P-doped rutile TiO2 (4 P on Ti sites and 1 Ti vacancy per 16 formula units), most favorable arrangement found, P1 symmetry, no external stress by r²SCAN+rVV10 (remark: not checked against measurements; the rutile cell can't hold a distortion that may lower it) => oxygen character of the valence-band-edge states 0.97, Ti weight at the conduction band minimum (CBM) 0.94, O weight at the conduction band minimum (CBM) 0.06
OH adsorbed on CsCl-type RuSi(110), Ru/Si termination, O precoverage 13.4 nm⁻², supercell area of 0.97 nm² by r²SCAN+rVV10//rev-vdW-DF2 (remark: the same calculation in rev-vdW-DF2 missed its lab check on clean surfaces; the surface itself rearranges; the layer rearranges into a lower form than its reference; may include a further rebuilding of the surface) => formation energy w.r.t. H2O(g) + H2(g) -0.85 eV, E_ads − E_ads(clean surface), positive if weaker -0.44 eV